| crystal | case | functional | remark | result |
|---|---|---|---|---|
| SiBrCl2* → SiBrCl* + Cl* on Si-terminated TiSi(210) (b < c < a) | - | r2SCAN+rVV10//rev-vdW-DF2 | not checked against measurements | ΔE_rxn (species adsorbed separately) -0.07 eV |
| a-SiO2 (4.1 OH/nm²) | reaction Ru(cymene)(chd) → Ru(cymene)* + chd (with further changes of bonds; Ru(cymene)(chd) = (1,3-cyclohexadiene)(p-cymene)ruthenium), 1.45 nm² cell | optB88-vdW//r2SCAN+rVV10 | not checked against measurements; one patch of a glass that a learned potential made; the slab has a lower form | ΔEr for non-interacting reactants going to non-interacting products, with the surface annealed 0.47 eV |
| Ta(CH3NCH2)* ⟶ Ta* + CH3NCH2* dissociation on the Si-terminated (10-12) facet of TaSi2 | - | RPBE//rev-vdW-DF2 | this method puts whole depositions too far uphill | ΔE_rxn (species adsorbed separately) 1.10 eV |
| the reaction CCO* → CO* + C* on Pt(111) | - | RPBE//rev-vdW-DF2 | not checked against measurements | ΔE_rxn (species adsorbed separately) -0.47 eV |